Calculated properties

| Compound | Symmetry | Theory | Average volume per atom [A^3/atom] |
|---|---|---|---|
| FeCoPt2 | I4/mmm | SevenNet-l3i5 (machine-learned potential) | 14 |
| Mg2Sn2GeO8 | C2 | DFT (PBEsol) | 12 |
| PtCo3Al4 | P4/mmm | DFT (PBEsol) | 12 |
| Cu2Au6In | Immm | DFT (PBEsol) | 16 |
| Ta4RhSn | I422 | hybrid DFT (HSE06) | 18 |
| TaNbWMo | P4mm | DFT (r2SCAN) | 17 |
| Hf2CrB6 | P6/mmm | DFT (PBEsol) | 9 |
| Zr7ScPb8 | Cm | DFT (PBEsol) | 24 |